FeB-type titanium monosilicide (space group Pnma), dilute S impurity by r2SCAN meta-GGA (remark: it replaces Si; with a chemical potential of -0.59 eV for the replaced atom) => E_sol relative to the pure solute element -0.37 eV
ZrCu4Ag (space group F-43m), dilute Sb solute by r2SCAN meta-GGA (remark: it replaces Ag; with a chemical potential of -0.14 eV for the replaced atom) => E_sol relative to the pure solute element -0.16 eV
type-I clathrate Ba₄Si₂₃, dilute Sr impurity by r2SCAN meta-GGA (remark: it replaces Ba; with a chemical potential of -1.37 eV for the replaced atom) => E_sol relative to the pure solute element -1.64 eV
rock-salt ZrN (space group Fm-3m), dilute S solute by r2SCAN meta-GGA (remark: it replaces N; with a chemical potential of -3.43 eV for the replaced atom) => E_sol relative to the pure solute element -1.01 eV
Cr₃Nb₃N (space group Fd3̄m), dilute oxygen incorporated on the nitrogen sublattice by r2SCAN meta-GGA (remark: with a chemical potential of -3.16 eV for the replaced atom) => E_sol relative to the pure solute element -4.25 eV
CrNiSi (space group Pnma), dilute B solute on Si's site by r2SCAN meta-GGA (remark: with a chemical potential of -0.9 eV for the replaced atom) => E_sol relative to the pure solute element 0.07 eV
B2 CoFe, dilute Si impurity by r2SCAN meta-GGA (remark: it replaces Fe; with a chemical potential of -0.43 eV for the replaced atom) => E_sol relative to the pure solute element -1.02 eV
NiBi3 (space group Pnma), dilute Au solute by r2SCAN+rVV10 (remark: it replaces Bi; with a chemical potential of 0.0 eV for the replaced atom) => E_sol relative to the pure solute element 0.23 eV
eta-Sn₄Au (space group Ccce), dilute Zr impurity by r2SCAN meta-GGA (remark: it replaces Sn; with a chemical potential of 0.0 eV for the replaced atom) => E_sol relative to the pure solute element -0.66 eV
Re₃As₇ (space group Im3̄m), dilute Si impurity by r2SCAN meta-GGA (remark: it replaces As; with a chemical potential of 0.0 eV for the replaced atom) => E_sol relative to the pure solute element -0.92 eV
B20 iron germanide, dilute Sn impurity by r2SCAN meta-GGA (remark: it replaces Ge; with a chemical potential of 0.0 eV for the replaced atom) => E_sol relative to the pure solute element 0.81 eV
Al₃Ni₂Y (space group P6/mmm), dilute Cu impurity by r2SCAN meta-GGA (remark: it replaces Ni; with a chemical potential of -0.97 eV for the replaced atom) => E_sol relative to the pure solute element -0.31 eV
Fe3Ge (space group Pm-3m), dilute In solute by r2SCAN meta-GGA (remark: it replaces Ge; with a chemical potential of -0.2 eV for the replaced atom) => E_sol relative to the pure solute element 0.84 eV
rock-salt hafnium nitride, dilute calcium incorporated on the hafnium sublattice by r2SCAN meta-GGA (remark: with a chemical potential of -1.16 eV for the replaced atom) => E_sol relative to the pure solute element -0.87 eV
AlTi₂C MAX phase, dilute Ir impurity by r2SCAN meta-GGA (remark: it replaces Al; with a chemical potential of -0.83 eV for the replaced atom) => E_sol relative to the pure solute element -0.47 eV
Heusler MnCo₂Si (space group Fm3̄m), dilute Sr impurity by r2SCAN meta-GGA (remark: it replaces Mn; with a chemical potential of -1.0 eV for the replaced atom) => E_sol relative to the pure solute element 4.59 eV